Computed values

| crystal | space group | theory | remark | energy of mixing from Sn4Si4C5Ge3 and Pb4Si4C5Ge3 in the Pm structure [meV/atom] |
|---|---|---|---|---|
| monoclinic SnPb₃Si₄C₅Ge₃ | Pm | LDA | doubtful: it includes the strain energy of another functional's geometry | -8.766 |